Simulation summary

Q: What does hybrid DFT (HSE06) give for a hydrogen interstitial defect next to a vacant hafnium site in o-hafnium oxide in Pca2₁, orthorhombic (remark: the host may rearrange around v_Hf–H_i(0))?
A: The trap level E_t − E_v (0/-1) is 1.61 eV and the trap depth E_c − E_t (0/-1) is 4.47 eV.

Task: estimate the r²SCAN with HSE06 band edges result for Al on Hf's site in CeHf3O8 in P1 (site 1a at 0.48 0.51 0.95) (remark: further charges may be stable).
Answer: trap level E_t − E_v (+3/-1) 1.00 eV and trap depth E_c − E_t (+3/-1) 2.65 eV

Q: What does DD-RSH-CAM give for P on Si's site in Cu2SiSeS2 in Imm2?
A: The trap level E_t − E_v (+1/0) is 0.68 eV, the trap depth E_c − E_t (+1/0) is 0.98 eV, the trap level E_t − E_v (0/-1) is 1.24 eV and the trap depth E_c − E_t (0/-1) is 0.42 eV.

Q: What does r²SCAN+rVV10 with HSE06 band edges give for a vacant zirconium site in orthorhombic ZrGeTe₄ in Cmc2₁, orthorhombic?
A: The trap level E_t − E_v (0/-2) is 0.46 eV and the trap depth E_c − E_t (0/-2) is 0.29 eV.

Task: estimate the r²SCAN with HSE06 band edges result for a vacant calcium site in inverse perovskite Ca₃SnO.
Answer: trap level E_t − E_v (0/-1) 0.00 eV, trap depth E_c − E_t (0/-1) 0.37 eV, trap level E_t − E_v (-1/-2) 0.01 eV and trap depth E_c − E_t (-1/-2) 0.35 eV

Q: What does r²SCAN with HSE06 band edges give for V vacancy in zircon-type LuVO4 in I41/amd (remark: further charges may be stable)?
A: The trap level E_t − E_v (-1/-2) is 3.72 eV, the trap depth E_c − E_t (-1/-2) is 0.76 eV, the trap level E_t − E_v (-2/-3) is 3.83 eV, the trap depth E_c − E_t (-2/-3) is 0.65 eV, the trap level E_t − E_v (-3/-4) is 3.97 eV and the trap depth E_c − E_t (-3/-4) is 0.51 eV.

Task: estimate the DD-RSH-CAM result for oxygen at the nitrogen position in pyrite-type GeN₂.
Answer: trap level E_t − E_v (+1/0) 1.26 eV, trap depth E_c − E_t (+1/0) 2.84 eV, trap level E_t − E_v (0/-1) 1.43 eV and trap depth E_c − E_t (0/-1) 2.67 eV

Task: estimate the r²SCAN with HSE06 band edges result for a hydrogen interstitial defect in monoclinic KHfS₂F in P2₁/m, monoclinic.
Answer: trap level E_t − E_v (+1/-1) 2.42 eV and trap depth E_c − E_t (+1/-1) 0.33 eV

Task: estimate the r²SCAN with HSE06 band edges result for fluorine at the oxygen position in monoclinic CsPbAsO₄ in P2₁/m, monoclinic (Wyckoff position 2e at (0.91, 0.25, 0.69)).
Answer: trap level E_t − E_v (+1/-1) 2.50 eV and trap depth E_c − E_t (+1/-1) 2.23 eV

Q: What does DD-RSH-CAM give for Si on P's site in Sr3P4 in Fdd2 (site 16b at 0.08 0.5 1.0)?
A: The trap level E_t − E_v (+1/0) is 0.48 eV, the trap depth E_c − E_t (+1/0) is 1.12 eV, the trap level E_t − E_v (0/-1) is 0.92 eV and the trap depth E_c − E_t (0/-1) is 0.69 eV.

Task: estimate the hybrid DFT (HSE06) result for a native lithium interstitial in ferroelectric lithium niobate in R3c, rhombohedral (remark: further charges may be stable).
Answer: trap level E_t − E_v (+1/0) 4.42 eV and trap depth E_c − E_t (+1/0) 0.70 eV

Task: estimate the r²SCAN with HSE06 band edges result for antimony at the tin position in monoclinic Ga₄SnS₇ in Pc, monoclinic.
Answer: trap level E_t − E_v (+1/0) 2.24 eV, trap depth E_c − E_t (+1/0) 1.00 eV, trap level E_t − E_v (0/-1) 2.26 eV, trap depth E_c − E_t (0/-1) 0.98 eV, trap level E_t − E_v (-1/-3) 2.51 eV and trap depth E_c − E_t (-1/-3) 0.73 eV

Task: estimate the hybrid DFT (HSE06) result for a hydrogen interstitial defect in triclinic Pb₅Ti₅O₁₄ in P1, triclinic (remark: further charges may be stable).
Answer: trap level E_t − E_v (+1/0) 1.11 eV and trap depth E_c − E_t (+1/0) 0.27 eV

Q: What does r²SCAN with HSE06 band edges give for a native yttrium interstitial in X2-yttrium orthosilicate in C2/c, monoclinic (remark: further charges may be stable)?
A: The trap level E_t − E_v (+3/+2) is 4.83 eV, the trap depth E_c − E_t (+3/+2) is 1.67 eV, the trap level E_t − E_v (+2/+1) is 5.17 eV and the trap depth E_c − E_t (+2/+1) is 1.34 eV.

Task: estimate the DD-RSH-CAM result for a vacant oxygen site in pyrite-type tin dioxide in Pa3̄, cubic (remark: further charges may be stable).
Answer: trap level E_t − E_v (+2/+1) 3.40 eV, trap depth E_c − E_t (+2/+1) 0.02 eV, trap level E_t − E_v (+1/0) 3.42 eV and trap depth E_c − E_t (+1/0) 0.00 eV

Task: estimate the hybrid DFT (HSE06) result for a hydrogen interstitial defect in tetragonal MgCd₄Te₅ in I4̄m2, tetragonal.
Answer: trap level E_t − E_v (+1/-1) 1.42 eV and trap depth E_c − E_t (+1/-1) 0.44 eV

Q: What does r²SCAN with HSE06 band edges give for interstitial H in Ca2SnO4 in Pbam?
A: The trap level E_t − E_v (+1/-1) is 3.61 eV and the trap depth E_c − E_t (+1/-1) is 0.89 eV.

Task: estimate the hybrid DFT (HSE06) result for fluorine at the oxygen position in orthorhombic bismuth indate in Pna2₁, orthorhombic (crystallographic site 4a located at 0.17, 0.16, 0.23).
Answer: trap level E_t − E_v (+1/-1) 3.26 eV and trap depth E_c − E_t (+1/-1) 0.91 eV

Task: estimate the hybrid DFT (HSE06) result for fluorine at the oxygen position next to fluorine at the oxygen position in baddeleyite (zirconia) (remark: at or just beyond a band edge in HSE06).
Answer: trap level E_t − E_v (0/-1) 5.22 eV and trap depth E_c − E_t (0/-1) -0.01 eV

Q: What does hybrid DFT (HSE06) give for interstitial O in MoO3 in Pna21?
A: The trap level E_t − E_v (+1/0) is 1.84 eV, the trap depth E_c − E_t (+1/0) is 1.24 eV, the trap level E_t − E_v (0/-2) is 2.34 eV and the trap depth E_c − E_t (0/-2) is 0.74 eV.

Q: What does PBE0 give for La on Hf's site next to Ta on Hf's site in HfZrO4 in Pc (an ordered alloy) (remark: some electrons of La_Hf–Ta_Hf(-4) may be the host's own; some electrons of La_Hf–Ta_Hf(-5) may be the host's own; La_Hf–Ta_Hf(-5) may not be converged)?
A: The trap level E_t − E_v (-4/-5) is 5.71 eV.

Q: What does r²SCAN with HSE06 band edges give for Sr on Ag's site in AgNiSbS3 in P212121?
A: The trap level E_t − E_v (+1/0) is 1.68 eV and the trap depth E_c − E_t (+1/0) is 0.04 eV.

Task: estimate the hybrid DFT (HSE06) result for iron at the indium position in tetragonal InAlSb₂ in I4̄2d, tetragonal.
Answer: trap level E_t − E_v (0/-1) 0.19 eV and trap depth E_c − E_t (0/-1) 1.14 eV

Task: estimate the DFT (r2SCAN) result for carbon at the nitrogen position next to boron at the silicon position in sinoite (disilicon dinitride oxide) (remark: B_Si–C_N can rearrange into a lower defect).
Answer: trap level E_t − E_v (0/-1) 0.87 eV and trap level E_t − E_v (-1/-2) 3.46 eV